| compound | symmetry | system | measured | functional | remark | result |
|---|---|---|---|---|---|---|
| hexagonal quicksilver | P6/mmm | r2SCAN structure | - | r²SCAN + spin-orbit coupling + Boltzmann transport with a constant mean free path | not checked against measurements; the lattice has imaginary phonons at 295 K in one or more functionals | orbital magnetoresistance with the field perpendicular to the current (three-axis average, field × mean free path = 100 T nm) 1.1 %; orbital magnetoresistance with the field perpendicular to the current (three-axis average, field × mean free path = 1000 T nm) 45 %; orbital Δρ/ρ (B ∥ I, three-axis average, Bℓ = 100 T nm) 0.20 %; orbital Δρ/ρ (B ∥ I, three-axis average, Bℓ = 1000 T nm) 5.5 % |
| a single Cu adatom on Rh(111) under 1.5% of biaxial tension | - | - | - | RPBE | the same calculation in r2SCAN+rVV10 missed its lab check on metal adatoms | adatom adsorption energy, E_ads = E(slab+atom) − E(slab) − E(atom) -2.596 eV |
| initially bare Ni(110), after adsorbing 17.7 H per nm² | - | reaction 1/2 H2(g) → H(surface), 0.68 nm² cell | - | RPBE//r²SCAN+rVV10 | r2SCAN+rVV10 missed its lab check; its electronic state is in doubt | mean energy of reaction for building up this coverage from zero -0.25 eV; ΔEr averaged over the coverage interval starting at 11.8 nm⁻² and ending at this coverage -0.24 eV |
| an isolated pair of neutral Tc and Pt atoms | - | lowest electronic state found, classical scattering by the repulsive part of the potential, by centre-of-mass energy | - | scalar-relativistic Hartree-Fock | not checked against measurements | σm at 100 eV 5.03 Å²; σm at 300 eV 3.36 Å²; σm at 1000 eV 2.01 Å²; σm at 3000 eV 1.13 Å² |
| hexagonal tantalum disilicide | P6222 | - | - | r2SCAN | - | bulk density of states at the Fermi energy 0.301 states/(eV atom) |
| first intermediate in the cleavage of the Si–Ge bond of the SiGe cluster model Si(GeH3)(OH)2-GeH3 by OH⁻ in water | - | 3 further explicit waters, etchant at 1 mol/L, associative path; at this point: adduct | - | B3LYP-D4/C-PCM | - | Si–Ge_LG distance (LG: leaving group) 2.532 angstrom |
| Si(100)-(2×1), with one NH2 and one H on each dimer, and every NH2 on the same side of the row | - | recoil ejection of NH2 from the surface, kick along the outward normal to the group NH2 as a whole, which has 1 N-Si bond to the surface and whose N lies 0.61 Å below the highest atom, 1.18 nm² cell at 0 K, one trajectory after a recoil of 4.814 eV | - | r²SCAN molecular dynamics | - | NH2 kinetic energy perpendicular to the surface at 7.41 fs 3.44 eV; NH2 kinetic energy perpendicular to the surface at 16.19 fs 1.91 eV; NH2 kinetic energy perpendicular to the surface at 28.19 fs 0.98 eV; NH2 kinetic energy perpendicular to the surface at 46.19 fs 0.58 eV |
| the reaction CH3CH2CH3* → CH3CH2CH2* + H* on Si/Ti-terminated C54-TiSi2(131) (axes a < b < c) | - | - | - | rev-vdW-DF2 | not checked against measurements | surface reaction energy ΔE, each adsorbate in its own cell 0.22 eV |
| neutral complex [Ti(C6H4O2)(OH)2(H2O)2] in water | - | distorted octahedral, singlet, ligand bound by 2 phenolic O; ligand, in any protonation state: catecholate | - | ωB97M-V/SMD//B3LYP-D4 with no outer waters | - | HOMO energy -7.813 eV; LUMO energy (may be a diffuse state) 0.484 eV; ΔG_solv (implicit solvent) -155.6 kJ/mol; electric dipole moment (μ) 11.35 D |
| 1,4-di-tert-butyl-1,4-diazabutadiene adsorbed on α-cristobalite SiO2(101) with 4.9 single silanols per nm² | - | coverage 0.61 per nm², intact | - | r²SCAN+rVV10 | this method missed its lab check | energy of adsorption, negative when adsorption is favorable -1.12 eV |
| anatase TiO2 co-doped with 2 P on Ti and 2 N on O sites per 8 formula units | - | lowest arrangement found, stress-free, space group P21, the ideal anatase cell's axes a ≤ b | - | PBEsol | the same calculation in PBEsol on the r2SCAN+rVV10 structure missed its lab check | ε∞ along a 5.91; optical dielectric constant along the b axis 5.91; ε^∞_cc 5.23 |
| orthorhombic zirconium disilicide | Cmcm | (110) surface, outer planes as cut: Si/Si/Si/Si at depths of 0.0/0.7/1.1/1.8 Å, axes: 3.7 × 14.8 × 3.7 Å | ZrSi2 (Cmcm): work function 3.95 eV | RPBE//rev-vdW-DF2 | not checked against measurements | electron work function 4.8 eV |
| F on O's site in a stack of amorphous HfO2 and amorphous SiO2 between TiN(001) electrodes with 1.7 more O per nm² | - | 2.1 Å from the electrode's outer plane at interface 1 (with the amorphous HfO2), at a site bonded to 2 Hf + 1 Ti, 8.6×10¹³ per cm² | - | HSE06 | one site in one model; not checked against measurements | formation energy with the electron reservoir at the electrode Fermi level and F2 and O2 molecules as the atomic reservoirs 0.38 eV |
| I elimination from adsorbed cyclo[CH(SiI3)CHCHCHCH] to adsorbed cyclo[CH(SiI2)CHCHCHCH] plus adsorbed I on the Si-terminated Mo3Si(110) surface | - | - | - | RPBE//rev-vdW-DF2 | not checked against measurements | surface reaction energy ΔE, each adsorbate in its own cell -0.56 eV |
| surface formed by adsorbing 7.1 Br per nm² on clean NiSi(010) (Miller indices in the Pnma cell whose shortest axis is b) | - | 1.13 nm² cell | - | r²SCAN+rVV10 | a rebuilt layer, which a real surface needn't reach; the starting surface has a lower form | q_Ni from Bader analysis before modification, averaged over surface Ni that will bond to 1 added Br -0.41 e; ⟨q_Bader⟩ after modification, surface Ni coordinated by 1 added Br -0.27 e; dbb(Ni–Si), mean over intact back bonds, before modification, surface Ni bonded to 1 added Br 2.285 angstrom; mean interatomic distance along intact Ni–Si back bonds in the modified surface, for surface Ni binding 1 added Br 2.272 angstrom |
| hafnon (hafnium(IV) silicate) | - | Hf monovacancy (V(Hf)), charge -2, atom: O with 1 O at 1.49 Å and 1 Si at 1.70 Å, 1.9 Å from the defect | - | r2SCAN | - | ground-state partial charge on oxygen from Bader analysis -0.78 e; change in O Bader charge relative to the perfect crystal 0.70 e |
| zircon-type ZrSiO4 | - | N incorporated on the O sublattice (N(O)), charge 0, spin 1/2, about Cs symmetry, nucleus: Zr with 7 O at 2.13 to 2.33 Å and 1 N at 2.28 Å, 2.28 Å from the atom with the most spin | - | PBEsol on HSE06 geometries | - | ⁹¹Zr quadrupole coupling constant CQ -22.3 MHz; atomic spin population (Voronoi partitioning) -0.012 electrons |
| amorphous InGaZnO4 with a low mass density of 5.53 g cm⁻³ | - | O atom (bonded to 2 Ga and 1 Zn; 3.50 Å from the defect) at an O vacancy holding two H (charge 0; as two H on metals; the missing O was bonded to 3 In and 1 Ga; nearest metals Ga at 1.9 Å, In at 2.3 Å, In at 2.4 Å, In at 2.8 Å and In at 3.6 Å) | - | LAK on r²SCAN geometries | such values missed their lab check; a learned potential made the glass; includes a lasting rearrangement of the glass | NQCC C_Q for ¹⁷O 4.52 MHz |
| bond-breaking step HCOOH* → HCOO* + hydrogen adatom on ruthenium (0001) with a preadsorbed CO density of 9.8 nm⁻² | - | 1.02 nm² cell | - | harmonic transition-state theory on optB88-vdW//rev-vdW-DF2 | the same calculation in rev-vdW-DF2 missed its lab check on clean surfaces' barriers | log10 of the rate constant of the forward reaction in s⁻¹ at 200 °C 5.7; log10 of the rate constant of the forward reaction in s⁻¹ at 300 °C 6.9; log10 of the rate constant of the forward reaction in s⁻¹ at 400 °C 7.8; 300 °C reverse rate constant per site at unit coverages, log10(k/s⁻¹) 3.3 |
| splitting of adsorbed SiH2I2 into adsorbed SiHI2 and one hydrogen adatom on the silicon-terminated (210) face of TiSi (axis lengths b < c < a) | - | - | - | optB88-vdW//rev-vdW-DF2 | not checked against measurements; a bond is so stretched that an adsorbate may be little more than its pieces | surface reaction energy ΔE, each adsorbate in its own cell -0.25 eV |
| amorphous oxide of In and Zn in the atomic ratio 1:3 | - | O atom (bonded to 1 In and 3 Zn; 3.10 Å from the defect) at an O vacancy (charge +2; the missing O was bonded to 2 In and 2 Zn; nearest metals Zn at 1.8 Å, Zn at 2.4 Å, In at 2.6 Å, Zn at 2.6 Å and In at 2.7 Å) | - | r2SCAN | not checked against measurements; a learned potential made the glass; without the cell's charged background, about 0.2 eV higher per unit of positive charge; with the core hole its sign may differ | ΔEB(O 1s, initial state) with respect to the pristine-film O average 0.68 eV; change in the atom's initial-state O 1s binding energy on introducing the defect 0.09 eV |
| gas-phase fragmentation of Ni(N2) into atomic nickel and N2 | - | - | - | B2GP-PLYP-D3(BJ)//ωB97X-D3(BJ) | not checked against measurements | bond dissociation energy at 0 K 1.47 eV |
| Si2N2O | Cmc21 | O on N's site next to interstitial H, charge +1, spin 1/2, about C1 symmetry, nucleus: O with 2 Si at 1.62 to 1.63 Å, 2.81 Å from the atom with the most spin | - | HSE06 | this charge is never the stable one | principal component of A(¹⁷O) with the smallest absolute value 0.67 MHz; principal component of A(¹⁷O) with the second-largest magnitude 0.84 MHz; ¹⁷O principal hyperfine coupling constant (largest in magnitude) -2.43 MHz; core contribution to the ¹⁷O Fermi contact term 0.61 MHz |
| Al-terminated CsCl-type NiAl(100) with 6.9 N atoms per nm², deposited at random and annealed | - | mean of 2 samples, 131 Å² surface cell | - | r2SCAN | - | mean Al-N bond length between added atoms and substrate 1.98 angstrom; mean Ni-N bond length between added atoms and substrate 2.10 angstrom |